Computed values

Crystal, Space group, Functional, Shear modulus μ [GPa], Young's modulus of elasticity [GPa]
WRu₃Si₂, P4/mmm, r²SCAN, 143, 370
Y₃GaTe₂, Immm, r2SCAN+rVV10, 37, 92
K₂Pd₃P₂, P2₁/c, r²SCAN, 18, 49
Ra₃Y₄O₉, R-3, r2SCAN+rVV10, 53, 138
niningerite (magnesium sulfide), -, r²SCAN, 58, 139
SrAcTl2, Fm-3m, r²SCAN, 15, 41
Cu2MgGeSe4, I-4, r2SCAN+rVV10, 25, 66
Ta₃Te₂, I4/mmm, r²SCAN, 26, 66